DFT results

[DFT (PBEsol)] NiAl3 in P-6m2, hexagonal, on the lattice of AgAl3: nearest-neighbor distance averaged over all atoms = 2.613 angstrom, Ni-site bond length averaged over the 12 nearest neighbours = 2.700 angstrom
[DFT (PBEsol)] AgCuAl in P3m1, trigonal, on the lattice of PtCuAl: nearest-neighbor distance averaged over all atoms = 2.522 angstrom, Ag-site bond length averaged over the 12 nearest neighbours = 2.735 angstrom